Simulation summary

## NiNb (space group P4/mmm), on the lattice of NbPt
AM05+SOC results
electronic DOS in a window of about ±0.2 eV centered on the Fermi energy: 1.044 states/eV per atom
largest atomic spin magnetic moment: 0.001 μ_B

## GaW2C (space group R3m), -1.2% biaxial strain in the (0001) plane
r²SCAN results
electronic DOS in a window of about ±0.2 eV centered on the Fermi energy: 0.555 states/eV per atom
average vF: 4.101 10⁵ m/s
energy difference ΔE with respect to the unstrained lattice: 0.915 meV/atom
average in-plane normal stress (+ tensile, − compressive): -0.016 GPa

## AlPd7 (space group Fm-3m), on the lattice of Ag7Al
r²SCAN results
electronic DOS in a window of about ±0.2 eV centered on the Fermi energy: 1.488 states/eV per atom

## Cu5MoNbTi (space group P4/mmm)
HSEsol results
electronic DOS in a window of about ±0.2 eV centered on the Fermi energy: 0.552 states/eV per atom

## Hg4SnS2Te3 (space group Cm)
GGA-PBEsol results
electronic DOS in a window of about ±0.2 eV centered on the Fermi energy: 0.193 states/eV per atom

## NiCo4 (space group Immm)
HSE results
remark: doubtful: the cell isn't fully relaxed
electronic DOS in a window of about ±0.2 eV centered on the Fermi energy: 0.313 states/eV per atom
spin polarization ratio near the Fermi energy: -32.47 %
largest atomic spin magnetic moment: 2.131 μ_B

## NbTaHf2C4 (space group I4/mmm)
GGA-PBEsol results
electronic DOS in a window of about ±0.2 eV centered on the Fermi energy: 0.289 states/eV per atom
G_Hill: 211.6 GPa
isotropic Young's modulus in the Voigt–Reuss–Hill (VRH) scheme: 510.9 GPa
second-order elastic constant C11: 640.2 GPa
second-order elastic constant C12: 111.8 GPa
second-order elastic constant C13: 118.3 GPa

## ZnAuZr2 (space group P4/mmm)
mBEEF results
electronic DOS in a window of about ±0.2 eV centered on the Fermi energy: 0.957 states/eV per atom
average vF: 3.683 10⁵ m/s

## Mo5Zr2Ta (space group I4/mmm)
GGA-PBEsol results
electronic DOS in a window of about ±0.2 eV centered on the Fermi energy: 0.839 states/eV per atom
G_Hill: 71.06 GPa
isotropic Young's modulus in the Voigt–Reuss–Hill (VRH) scheme: 190.8 GPa
second-order elastic constant C11: 305.0 GPa
second-order elastic constant C12: 182.8 GPa
second-order elastic constant C13: 136.9 GPa

## BiZn4CsAs2 (space group P4/mmm), -1% uniaxial strain along [001]
GGA-PBEsol results
electronic DOS in a window of about ±0.2 eV centered on the Fermi energy: 0.148 states/eV per atom
energy difference ΔE with respect to the unstrained lattice: 0.295 meV/atom
uniaxial stress σ (positive in tension): -0.394 GPa

## TiTaRu2 (space group Cmcm)
OFR2 results
remark: doubtful: the average over energy may be far from the value at the Fermi level itself, and can even change the other way
electronic DOS in a window of about ±0.2 eV centered on the Fermi energy: 1.023 states/eV per atom

## Ba2SrCa (space group Cmm2)
HSE results
electronic DOS in a window of about ±0.2 eV centered on the Fermi energy: 0.973 states/eV per atom